First-principles data

[DFT (PBE)] CaY2Pt (space group Pnma): volume = 28.6 Å³ per atom
[r²SCAN+U] CoF4 (space group P1, No. 1): formation energy = -1.66 eV per atom
[DFT (r2SCAN)] Ce2FeAl6 (space group Fm-3m, No. 225): volume = 19.3 Å³ per atom
[r²SCAN+rVV10] ThRuI (space group P-3m1): formation energy = -0.83 eV per atom